compound, symmetry, case, method, remark, result
wurtzite Al0.67Sc0.33N containing 16.7 at.% yttrium relative to total cations, -, "(0001) film at 0% biaxial strain, one quasi-random Al24Sc16Y8N48 cell, uniform polarization reversal through the layered hexagonal structure", PBEsol, the same calculation in r2SCAN+rVV10 missed its lab check; real films switch at far lower fields, intrinsic coercive field from the path's steepest slope (forward) 14.3 MV/cm; intrinsic coercive field from the path's steepest slope (backward) 14.7 MV/cm
amorphous LaAlO3, -, "reaction Al-O + H2O → Al-OH + H-O of one molecule with one Al-O bond, at one 1.73 Å bond picked as typical, with the attacked Al bonded to 4 O, and the leaving O to 2 Al and 2 La at angles of 84°, 118° and 131° to the bond", PBE0-D3(BJ) on r2SCAN+rVV10 geometries, a learned potential made the glass; the attacked bond doesn't fully break, calculated gap of the cell at Γ (at the transition state) 6.03 eV; calculated gap of the cell at Γ (in the product) 5.90 eV
clean (100)-oriented TiN surface, -, "surface Ti atom (bonded to 5 N, and to Si of the adsorbate; 0.1 Å below the adsorbate-free surface's top heavy atom) beside reacted SiMeCl3 (split into CH3Cl2Si (on Ti) and Cl (on Ti)), coverage 0.86 per nm²", r2SCAN ΔSCF on r2SCAN+rVV10 geometries, "its lab check passed, but had no case like this; its calibration, in a metal, may not carry over; other products may be lower", "core-level Ti 2p3/2 binding energy (from the Fermi level, calibrated to one measured line) 454.78 eV"
HNMe2 adsorbed on α-cristobalite SiO2(101) with 4.9 NH2 per nm², -, "coverage 0.61 per nm², intact", r2SCAN+rVV10, "the surface is metastable, as it has a lower form", deformation energy of the surface 0.03 eV; deformation energy of the adsorbate 0.00 eV; interaction energy of the deformed adsorbate and surface -0.56 eV; nonlocal dispersion term of the adsorption energy -0.21 eV
unfunctionalized NiAl(110), -, "ordered monolayer of the thiol C4H10S (R-SH → RS* + ½ H2, R = butyl), 4.33 molecules per nm², 1 per cell", optB88-vdW on rev-vdW-DF2 geometries, this kind of calculation missed its lab check; such changes were mostly too negative; noisy by about 0.05 eV, change in work function on coating -1.24 eV
interstitial Mo in amorphous BN with sp²-hybridized bonding, -, "charge 0, mean over cells' lowest sites", r2SCAN+rVV10 on r2SCAN geometries, not checked against measurements; the glass is a bond-switching model; the glass settled further in some cells, solution energy (against bulk Mo) 2.71 eV; solution energy (against a free Mo atom) -3.28 eV
dissociation of adsorbed CHCHCC into adsorbed C2H2 and C2 on Al/Cu-terminated η2-CuAl(001) (axis setting b < c < a), -, -, r2SCAN+rVV10//rev-vdW-DF2, the same calculation in rev-vdW-DF2 missed its lab check, activation barrier from the adsorbed reactant 1.07 eV
bare W(110), -, "ordered monolayer of the phosphonic acid C7H9O3P (R-PO(OH)2 → RPO3H* + ½ H2, R = benzyl), 3.54 molecules per nm², 1 per cell", optB88-vdW on rev-vdW-DF2 geometries, not checked against measurements; noisy by about 0.05 eV, work function of the uncoated surface 5.06 eV
hafnium zirconate, Pc, "Ta–La complex (TaHf–LaHf), polar orthorhombic phase, Hf and Zr in alternate (001) planes, charge +1, spin 1/2, about C1 symmetry, nucleus: Hf with 7 O at 2.03 to 2.26 Å, 2.1 Å from the atom with the most spin", PBEsol on HSE06 geometries, "a lower, rearranged state exists; the isotropic part lacks core polarization", isotropic ¹⁷⁷Hf hyperfine coupling a -17.4 MHz; axial ¹⁷⁷Hf hyperfine coupling b (A∥ = a + 2b) -0.75 MHz
cubic indium sesquioxide, -, "N–Ga complex (NO–GaIn), charge +1, on the In site with 6 O at 2.13 to 2.23 Å, atom: Ga with 1 N at 1.92 Å and 5 O at 1.96 to 2.36 Å, part of the defect", r²SCAN, -, Bader charge of Ga (ground state) 1.87 e
gas-phase ligand transfer Zr(N(CH3)2)4 + SiH2Cl2 -> Zr(N(CH3)2)3Cl + SiH2ClN(CH3)2, -, -, r2SCAN-D4//ωB97X-D3(BJ), not checked against measurements, reaction enthalpy at 298 K -99.7 kJ/mol
antiparallel bilayer of GaSe-type AlSe on PtSe2 in AbC CbbC stacking, -, "sites lettered from the bottom, anions in capitals, strained to a common lattice", HSE06-D3(BJ) on r2SCAN+rVV10 geometries, not checked against measurements, electrostatic potential step (vacuum above minus below) 61.7 mV
wurtzite AlN containing 8.33 at.% yttrium relative to total cations, -, "(0001) film at -1% biaxial strain, one quasi-random Al44Y4N48 cell, lowest unconstrained path found for polarization reversal in 48 formula units", r2SCAN+rVV10, not checked against measurements, switching barrier 73.8 meV per formula unit
Ti, P63/mmc, "free-standing 5.1 nm thick (0001) film, 22 atomic layers, 300 K, current along [11-20]", RPBE on rescaled r2SCAN geometries, not checked against measurements; functionals differ widely on its moments, ballistic conductance per width 40.1 G₀/nm; ballistic conductance per cross-sectional area 0.603 ×10¹⁵ S/m²; ratio to the bulk's ballistic conductance per area 0.972; ratio to the bulk's conductivity (at the same constant relaxation time) 0.887; share of the ballistic conductance in the better-conducting spin channel 50 %
near-interface In vacancy at Al2O3 on cation-terminated In0.5Ga0.5As(001), -, "0.3 Å into the In0.5Ga0.5As from interface 2, the lower cation-terminated (001) face of In0.5Ga0.5As against Al2O3, at a site bonded to 2 As + 3 O", TASK, one site in one model; one charge is only metastable; includes a wider rearrangement of the stack; not converged with the cell's size; the same calculation in HSE06 missed its lab check, transition level above valence band of In0.5Ga0.5As (0/-1) -0.38 eV; transition level above valence band of In0.5Ga0.5As (-1/-2) 1.22 eV; transition level above valence band of In0.5Ga0.5As (-1/-3) 0.97 eV
tungsten(IV) selenide, -, "tungsten recoil atom, 2H polytype, bonded to 6 Se, 150-atom cell at 0 K, at r2SCAN+rVV10's lattice, kicked along [0.69 0.31 -1 -0.51], 31° from pointing at a bonded neighbour, on a line that passes 1.3 Å from the Se atom 2.2 Å ahead, one trajectory after a recoil of 27.1 eV", r2SCAN molecular dynamics, -, time of the highest potential energy 108.4 fs; distance of the struck atom from its site (at the highest potential energy) 3.12 Å; closest Se-Se approach in the cell 2.29 Å; closest Se-W approach in the cell 1.92 Å; closest W-W approach in the cell 2.36 Å